Simulation summary

Ac4N2O2BrCl (C222) by r2SCANh (remark: doubtful: it includes the strain energy of another functional's geometry) → energy of mixing from Ac2NOBr and Ac2NOCl in the I-4m2 structure 1.276 meV/atom